Computed values

Pb2TiVO6 in I4mm, tetragonal | DFT-r2SCAN | volume 13.4 Å³/atom
Zr4BeB7 in P6/mmm, hexagonal | DFT-r2SCAN | volume 10.6 Å³/atom
lead diselenide in I4/mcm, tetragonal | DFT-HSE06 | computed least direct gap 0.73 eV
MoAlP in I4mm, tetragonal | DFT-r2SCAN | net magnetic moment 0.00 μB/atom